Calculated properties

According to MACE-MPA-0 (machine-learned potential), Sn3Ge8Pb (space group P3m1) (-2.25% biaxial strain in the (11-20) plane, other dimensions held) has a lowest optical-branch frequency at the BZ center (negative for an imaginary mode) of 27.99 cm-1.